{"compound": "monoclinic Pb₆S₃SeTe₂", "space_group": "C2/m, #12", "method": "PET-MAD-S 1.6 (machine-learned potential)", "enthalpy of formation [eV atom⁻¹]": -0.62}
{"compound": "Ti3SnSe8", "space_group": "P-3m1", "system": "sheet, 1 layer", "method": "LDA", "enthalpy of formation [eV atom⁻¹]": -0.85}
{"compound": "AgCu2Sn", "space_group": "P21/m", "method": "PET-OMAD-S (machine-learned potential)", "enthalpy of formation [eV atom⁻¹]": 0.01}
{"compound": "hexagonal antiperovskite Ba3NSb", "space_group": "P63/mmc", "method": "PBE", "enthalpy of formation [eV atom⁻¹]": -0.87}
{"compound": "orthorhombic SnGeSe₂", "space_group": "Pmc2₁, #26", "method": "r²SCAN+rVV10", "remark": "doubtful: it includes the strain energy of another functional's geometry", "enthalpy of formation [eV atom⁻¹]": -0.34}
{"compound": "rhombohedral CsRbO₆Cl₂", "space_group": "R3m, #160", "method": "PBE+D3", "remark": "doubtful: it relaxed to a cell whose proportions differ from the given one's by over 8%", "enthalpy of formation [eV atom⁻¹]": -0.89}
{"compound": "orthorhombic CoWP", "space_group": "Pnma, #62", "method": "PBEsol", "remark": "doubtful: it includes the strain energy of another functional's geometry", "enthalpy of formation [eV atom⁻¹]": -0.54}
{"compound": "rhombohedral BiSbTe₃", "space_group": "R3m, #160", "system": "sheet, 1 layer", "method": "r²SCAN+rVV10", "remark": "doubtful: it includes the strain energy of another functional's geometry", "enthalpy of formation [eV atom⁻¹]": -0.13}